Simulation summary

Formula; Space group; Method; Result
NiPdRu6Si4; Pm; MACE-MPA-0 (machine-learned potential); "Hill-averaged shear modulus GH 83.44 GPa; polycrystalline Young's modulus (Hill) 225.5 GPa"
Al2PAs; P3m1; GFN1-xTB (tight binding); cell volume per atom 21 Å³ per atom